PBEsol predicts that interphase-boundary diffusion of O along coincidence-matched Mo(110)/Ta-terminated WC-prototype TaN(0001) (matched at 15:14 surface cells, rotated by 0.4°, TaN strained by 1.4% and -0.7%) (remark: the same calculation in r2SCAN missed its lab check; an idealized interface; the path in the bulk is nearly flat, and its top is unsure) has a Qgb,min − Q_bulk + E_seg of -0.70 eV.